DFT results

wurtzite GaN (P63mc), Ga on N's site, charge +3, spin 1/2, about Cs symmetry, nucleus: Ga with 3 N at 1.85 to 1.99 Å and 1 Ga at 2.39 Å, 2.39 Å from the atom with the most spin, mean of 2 alike by HSE06 (remark: this charge is never the stable one; the isotropic part lacks core polarization) => isotropic ⁶⁹Ga hyperfine coupling a 50.5 MHz, axial ⁶⁹Ga hyperfine coupling b (A∥ = a + 2b) 17.3 MHz
indium gallium zinc oxide (P2/m), pair made of a Zn vacancy and a Zn vacancy, Ga and Zn ordered in rows, charge -1, spin 1/2, about C1 symmetry, nucleus: Ga with 5 O at 1.88 to 2.06 Å, 2.89 Å from the atom with the most spin by DD-PBE0 on HSE06 geometries (remark: the isotropic part lacks core polarization) => isotropic ⁶⁹Ga hyperfine coupling a -44.1 MHz, axial ⁶⁹Ga hyperfine coupling b (A∥ = a + 2b) 1.57 MHz
monoclinic gallium sesquioxide, Ga vacancy, charge -1, spin 1, on the Ga site with 4 O at a mean 1.84 Å, about C2h symmetry, nucleus: Ga with 6 O at 1.93 to 2.10 Å, 3.47 Å from the atom with the most spin, mean of 2 alike by HSE06 (remark: the isotropic part lacks core polarization) => isotropic ⁶⁹Ga hyperfine coupling a -1.06 MHz, axial ⁶⁹Ga hyperfine coupling b (A∥ = a + 2b) 0.21 MHz